rock-salt YSe (Fm-3m), at 4.5 GPa; r2SCAN; density of states within about 0.2 eV of the Fermi level 0.462 states/eV per atom; mean Fermi velocity 9.018 10⁵ m/s
ScHfP₂ (P4/mmm); PBEsol; volume 17.6 Å³ per atom
In₄Sb₂Se₉ (Cm); PET-OMAD-S+D3(BJ) (machine-learned potential); formation energy -0.41 eV per atom
Be₂HgZn₂Te₅ (I4̄m2); HSE06; calculated smallest direct gap 2.048 eV
Ge₂Si (P6̄2m); LDA (remark: doubtful: it includes the strain energy of another functional's geometry); formation energy 0.36 eV per atom
Ni2AgCu2In (P-6m2); PBEsol; volume 13.5 Å³ per atom
CSe₂ (P4₂/mnm); r2SCAN+D3(BJ); density 3.035 g/cm³; mean distance to the nearest neighbour 1.693 Å; shortest distance from C to its first shell of neighbours 1.693 Å; longest distance from C to its first shell of neighbours 1.693 Å
Hf₃NbFe₄ (P4/mmm); WC; density of states within about 0.2 eV of the Fermi level 0.611 states/eV per atom; spin polarisation near the Fermi level 57.30 %; largest spin moment on one atom 0.711 μB; magnetocrystalline anisotropy (positive for an easy axis) 0.011 meV/atom; magnetocrystalline anisotropy per volume (positive for an easy axis) 0.123 MJ/m³; orbital moment of the most magnetic element 0.012 μB
Al₂Si₂TeSe (P2/m); r2SCAN+rVV10; volume 25.4 Å³ per atom
layered hexagonal MgMoN₂, -1.5% biaxial strain in the (0001) plane; PBEsol; static dielectric constant 14.7
Sn₃ZnTe₄ (R3̄m); HSE06; formation energy -0.26 eV per atom
Ni₃AlAg₂Cu₉ (Cm); r2SCAN (remark: doubtful); formation energy 0.05 eV per atom